DFT results

* Bi2CuTiO6 (space group P21/c): r2SCAN+U nearest neighbours (Ti–O) 1.95 Å, nearest neighbours (Cu–O) 1.98 Å, nearest neighbours (Bi–O) 2.24 Å
* Al2InRh3 (space group P4/mmm, no. 123): DFT (r2SCAN) nearest neighbours (Rh–Al) 2.55 Å, nearest neighbours (Rh–In) 2.82 Å
* C20H40CuN6O6 (space group P-1): r2SCAN+rVV10 nearest neighbours (N–H) 1.03 Å, nearest neighbours (H–C) 1.09 Å, nearest neighbours (N–O) 1.25 Å, nearest neighbours (N–Cu) 2.01 Å
* Pd2CuTe4 (space group C2/m, no. 12): DFT (r2SCAN) nearest neighbours (Cu–Pd) 2.71 Å, nearest neighbours (Pd–Te) 2.72 Å, nearest neighbours (Cu–Te) 2.77 Å
* LiGaZrCl6 (space group P-31c): r2SCAN+rVV10 nearest neighbours (Zr–Cl) 2.48 Å, nearest neighbours (Li–Cl) 2.54 Å, nearest neighbours (Ga–Cl) 2.94 Å
* PuSrLiTe3 (space group P21/m, no. 11): r2SCAN+rVV10 nearest neighbours (Li–Te) 2.75 Å, nearest neighbours (Pu–Te) 3.11 Å, nearest neighbours (Sr–Te) 3.37 Å
* Cu4SbP10 (space group R3m, no. 160): DFT (r2SCAN) nearest neighbours (P–P) 2.18 Å, nearest neighbours (Cu–P) 2.23 Å, nearest neighbours (Cu–Sb) 2.76 Å
* Ag12Te6Se (space group R-3, no. 148): DFT (r2SCAN) nearest neighbours (Ag–Se) 2.68 Å, nearest neighbours (Ag–Te) 2.84 Å